DFT results

copper germanium sulphide (Cu₂GeS₃) (space group #44), +2.4% uniaxial strain along [001]
functional: r2SCAN
distance from copper to the furthest atom in its first coordination sphere: 2.306 Å
mean strain normal to the load axis: -0.898 %

CuSn₄ (space group #68)
functional: PBEsol
distance from copper to the furthest atom in its first coordination sphere: 2.769 Å

CuF3 (space group C2/m), -0.8% biaxial strain in the (001) plane
functional: r2SCAN+D3(BJ)
distance from copper to the furthest atom in its first coordination sphere: 1.892 Å
strain perpendicular to the (001) plane: 0.513 %

Cu₂NiSc₃ (space group #65), +3% biaxial strain in the (001) plane
functional: r2SCAN
distance from copper to the furthest atom in its first coordination sphere: 2.847 Å
strain perpendicular to the (001) plane: -2.826 %

CuIrTi (space group #63)
functional: PBEsol
distance from copper to the furthest atom in its first coordination sphere: 3.227 Å

CuSi (space group #71), at 2.5 GPa
functional: r2SCAN
distance from copper to the furthest atom in its first coordination sphere: 2.729 Å
volumetric strain: -1.970 %

BaCuLaO₄ (space group #107), +3% biaxial strain in the (001) plane
functional: r2SCAN
remark: doubtful: two programs disagree under PBEsol
distance from copper to the furthest atom in its first coordination sphere: 2.130 Å

chalcostibite copper antimony disulphide, at 4 GPa
functional: r2SCAN
distance from copper to the furthest atom in its first coordination sphere: 2.278 Å
volumetric strain: -6.410 %

Ba₂CuO₃ (space group #71)
functional: r2SCAN
distance from copper to the furthest atom in its first coordination sphere: 2.059 Å

Cu₂GeHgS₂Te₂ (space group #42), -1.6% biaxial strain in the (010) plane
functional: r2SCAN
distance from copper to the furthest atom in its first coordination sphere: 2.552 Å
strain perpendicular to the (010) plane: 1.115 %

Cu₂GeO₄ (space group #15), +2.4% uniaxial strain along [100]
functional: HSE06
distance from copper to the furthest atom in its first coordination sphere: 1.958 Å
mean strain normal to the load axis: -1.440 %

CZSiS (Cu₂ZnSiS₄) (space group #31), -1.5% biaxial strain in the (001) plane
functional: r2SCAN
distance from copper to the furthest atom in its first coordination sphere: 2.285 Å
strain perpendicular to the (001) plane: 0.900 %

Cu2GeSTe2 (space group Imm2), -1.5% uniaxial strain along [001]
functional: r2SCAN
distance from copper to the furthest atom in its first coordination sphere: 2.260 Å
mean strain normal to the load axis: 0.549 %

BiCuO₈W₂ (space group #1), +0.5% biaxial strain in the (001) plane
functional: PBEsol
distance from copper to the furthest atom in its first coordination sphere: 1.834 Å
strain perpendicular to the (001) plane: -0.608 %

Cu₂MgS₄Si (space group #31)
functional: r2SCAN
distance from copper to the furthest atom in its first coordination sphere: 2.320 Å

Cu2B2S3Se (space group C2), -2% biaxial strain in the (001) plane
functional: r2SCAN
distance from copper to the furthest atom in its first coordination sphere: 2.364 Å
strain perpendicular to the (001) plane: 1.582 %

Ba₂CuNiO₄ (space group #12), -2% biaxial strain in the (001) plane
functional: HSE06
distance from copper to the furthest atom in its first coordination sphere: 1.947 Å
strain perpendicular to the (001) plane: 1.249 %

distrontium copper trioxide (Sr₂CuO₃) (space group #71), -2% biaxial strain in the (010) plane
functional: r2SCAN
distance from copper to the furthest atom in its first coordination sphere: 1.991 Å
strain perpendicular to the (010) plane: 1.353 %

Ti6Cd2Cu (space group Fmmm), +0.75% uniaxial strain along [010]
functional: r2SCAN
distance from copper to the furthest atom in its first coordination sphere: 3.015 Å

AsCu₂PPt₂S₄ (space group #8), at 12 GPa
functional: r2SCAN
distance from copper to the furthest atom in its first coordination sphere: 2.212 Å
volumetric strain: -7.657 %

AlCCl₄CuO (space group #2), +0.5% uniaxial strain along [100]
functional: r2SCAN+D3(BJ)
distance from copper to the furthest atom in its first coordination sphere: 1.802 Å
mean strain normal to the load axis: -0.074 %

Cu₂HgSe₂SnTe₂ (space group #42), -1% uniaxial strain along [010]
functional: r2SCAN
distance from copper to the furthest atom in its first coordination sphere: 2.558 Å
mean strain normal to the load axis: 0.320 %

ε-Cu₃Sn (space group #59)
functional: r2SCAN
remark: doubtful: two programs disagree under PBEsol
distance from copper to the furthest atom in its first coordination sphere: 2.961 Å

Cu2SiO3 (space group Cmc21), +0.8% biaxial strain in the (100) plane
functional: rVV10
distance from copper to the furthest atom in its first coordination sphere: 1.906 Å
strain perpendicular to the (100) plane: -1.130 %